Formula & Symmetry & Functional & Result \\
\hline
YSc3C2S2 & P3m1 & r2SCAN & calculated energy gap 0.1 eV \\
Pt3Si2 & Cmcm & r2SCAN & DOS at the Fermi level 0.30 per eV per atom \\
Y2ScMgO & P4/mmm & r2SCAN & DOS at the Fermi level 0.76 per eV per atom \\
V2Au3 & P4/nmm & r2SCAN & incompressibility 138 GPa \\
Cs4Np3Si4O17 & C2/m & r2SCAN+U & net spin moment 0.1 μ_B/atom \\
Ti4Mo2Au3C3 & C2/c & r2SCAN & ρλ figure of merit along the worst transport axis 54.0 ×10⁻¹⁶ Ω m² \\
In2Se5 & C2/m & r2SCAN+rVV10 & elastic constant C44 15.4 GPa; elastic constant C55 9.9 GPa; elastic constant C66 8.7 GPa; elastic constant C15 1.3 GPa; elastic constant C25 -2.7 GPa; elastic constant C35 5.7 GPa \\
TaNb2Te4Se2 & P3m1 & r2SCAN+rVV10 & average Bader volume of Ta 14.8 Å^3; average Bader volume of Nb 15.6 Å^3; average Bader volume of Te 33.3 Å^3; average Bader volume of Se 30.1 Å^3 \\